Calculated properties

Σ5 (310)[001] symmetric tilt grain boundary in rutile TiO2
functional: PBEsol
remark: not checked against measurements; may depend on the cell's size
work of separation into two free surfaces: 0.74 J/m^2